Calculated properties

orthorhombic PbCl₂(101)/hexagonal MoTe₂(0001) heterojunction
functional: r2SCAN+rVV10 with HSE06 band edges
valence-band offset (PbCl₂ minus MoTe₂): -2.24 eV
conduction-band offset (PbCl₂ minus MoTe₂): 0.814 eV

P-4m2 Si3Ge(210) [diamond structure (310)] on Fm-3m NaBr(100)
functional: r2SCAN+rVV10 with HSE06 band edges
valence-band offset (Si₃Ge minus NaBr): 2.81 eV
conduction-band offset (Si₃Ge minus NaBr): -1.70 eV